Computed values

nitrogen vacancy (V_N) in the vicinity of the Al2O3/GaN(0001) interface, depth 0.9 Å in the GaN, N-polar (000-1) face against Al2O3, interface 2 by TASK (remark: one site in one model; one charge is only metastable; the same calculation in HSE06 missed its lab check) => E(0/-1) − EV, with EV of GaN 3.54 eV
N vacancy near the Si3N4/GaN interface, polar faces of GaN, 2.2 Å deep in a-Si3N4 on N-face GaN (000-1), interface 2, 3 Si neighbours by TASK (remark: one site in one model; a metastable level in HSE06; the glass itself may hold the carrier; its rebonding leaves an atom further out short of a bond; not converged with the cell's size; the same calculation in HSE06 missed its lab check) => E(+2/+1) − EV, with EV of GaN 0.77 eV
Ga vacancy near the GaN(1-100)/SiO2 interface, 0.6 Å deep in GaN from interface 2, site coordinated by 3 N and 1 O by HISS (remark: one site in one model; a metastable level in HSE06; a nearby site is lower; a lower state of another sort isn't counted; includes a wider rearrangement of the stack; not converged with the cell's size; the same calculation in HSE06 missed its lab check) => E(-1/-2) − EV, with EV of GaN 3.46 eV